Calculated properties

## a single Mo adatom on W(110) with Zr in a quarter of its top layer
r2SCAN+rVV10 results
remark: the added element's arrangement is assumed
shortest interatomic distance to W at the equilibrium adsorption site (lowest in energy): 2.48 Å
height above the topmost atom of the clean surface at the most stable adsorption site: 1.50 Å
q_Bader at the most stable adsorption site: -0.29 e
unsigned Hirshfeld spin moment of the adatom in its ground-state adsorption site: 0.00 μB